optPBE-vdW gives Br<sub>3</sub>MgPZn<sub>2</sub> [Pm, No. 6] (using the CdZn<sub>2</sub>PBr<sub>3</sub> cell parameters) a theoretical band gap E<sub>g</sub> of 1.78 eV.

RS-DDH gives Cd<sub>3</sub>Mg<sub>3</sub>Se<sub>2</sub>Te<sub>4</sub> [P3m1, No. 156] (+1% (0001) biaxial strain) a theoretical band gap E<sub>g</sub> of 1.99 eV.

DFT (r2SCAN) gives La3YS8 [P1] a S-wave velocity of the polycrystalline material of 2.324 km s⁻¹ and a Debye characteristic temperature from elastic data of 263.5 K.

r2SCAN+D3(BJ) gives In<sub>2</sub>S<sub>4</sub>Te [C2/m, No. 12] an atomic volume of 26.0 Å³/atom.

DFT (PBEsol) gives tetragonal Al₃Cu₃NbTa [No. 99] a lowest optical phonon frequency at Γ (imaginary shown as negative) of 113.2 cm⁻¹.

DFT (PBEsol) predicts that KRbTl2O2 [Cm] (-0.8% biaxial strain in the (010) plane) has an atomic volume of 23.8 Å³/atom.

DFT (PBEsol) predicts that Ca6Se3Te2S [C2/m] has a hole effective mass (harmonic mean over directions) of 0.376 m_0, a shear modulus (VRH average) of 31.58 GPa, a VRH Young's modulus of 77.79 GPa, a highest Γ-point phonon frequency of the simulation cell of 249.3 cm⁻¹, a mixing enthalpy with respect to R-3m Ca<sub>2</sub>SeTe and R-3m Ca<sub>2</sub>SeS of 18.40 meV/atom and a ν<sub>H</sub> of 0.232.

PET-OMat-S (machine-learned potential) gives Zr<sub>2</sub>TiNbGe<sub>2</sub> (zirconium titanium niobium germanide) [P-4m2, No. 115] an enthalpy of formation of -0.73 eV/atom.

hybrid DFT (HSE06) gives SrCaSc<sub>4</sub>O<sub>8</sub> (strontium calcium scandium oxide) [F-43m, No. 216] (+1.5% (110) biaxial strain) a theoretical direct band gap of 5.677 eV, a strain energy of 4.535 meV/atom and an average in-plane stress (tensile positive) of 3.538 GPa.

DFT (r2SCAN) gives AuAg4In [P2/m] a volumetric mass density of 11.41 g/cm3, an average nearest-neighbour interatomic distance of 2.896 Å and a mean interatomic distance between indium and its 12 nearest neighbouring atoms of 2.962 Å.

DFT (PBEsol) gives dolomite CaMgC2O6 [R-3] (+1.5% uniaxial strain along [0001]) a lowest optical phonon frequency at Γ (imaginary shown as negative) of 147.2 cm⁻¹, an isotropic average of the lattice thermal conductivity tensor at 300 K of 6.694 W/mK, a phonon thermal conductivity κ<sub>ph</sub> in the plane normal to c at 300 K of 7.106 W/mK, a c-axis phonon thermal conductivity κ<sub>ph</sub> at T = 300 K of 5.870 W/mK and a mean phonon thermal conductivity κ<sub>ph</sub> at 300 K, excluding phonon-isotope scattering of 6.735 W/mK. Experiment gives unstrained CaMgC2O6 (dolomite, R-3) a thermal conductivity of 5.5 W/(m K) (polycrystal, 298 K), a thermal conductivity of 4.7 W/(m K) (single crystal, in the basal plane, 298 K) and a thermal conductivity of 4.3 W/(m K) (single crystal, along c, 298 K).

SevenNet-0 (machine-learned potential) gives GaN<sub>2</sub>SZr<sub>4</sub> [P-6m2, No. 187] an atomic volume of 15.8 Å³/atom.